First-principles data

Crystal; Space group; Method; Cell volume per atom [Å^3/atom]
monoclinic Mg3MoN4; C2/m, #12; r²SCAN; 12.2